MnFeTiO5 (Cm) by HSE06 hybrid DFT => theoretical smallest direct gap 2.385 eV, largest spin moment on one atom 3.911 μB
HfGeSi2N4O2 (P1), with the lattice vectors of TiGeSi2N4O2 by HSE06 hybrid DFT => theoretical smallest direct gap 5.245 eV
Ga2AlSb3 (Cm) by HSE06@PBE => theoretical smallest direct gap 0.859 eV
M'-LuTaO4, ε_[010] = +2%, uniaxial by HSE06@PBE => theoretical smallest direct gap 6.404 eV
InGa2BN4 (Pm) by WC => theoretical smallest direct gap 1.127 eV
Hg2SSe (P3m1), (0001) biaxial strain, ε = -3% by r2SCANh (remark: doubtful: the k-mesh, or the interpolation on it, may be too coarse) => theoretical smallest direct gap 0.252 eV
Mg2Zn3O5 (Imm2), ε_[100] = -1.5%, uniaxial by DFT (PBEsol) => theoretical smallest direct gap 1.495 eV [expt.: Zn0.6Mg0.4O (alloy, wurtzite, P63mc): optical gap 4.35 eV (film, 298 K, approximate, excitonic absorption edge, barrier layers, optical transmittance)]
6H-GeC (P6_3mc), P63mc configuration 1 prior to optimization by HSE03 => theoretical smallest direct gap 4.091 eV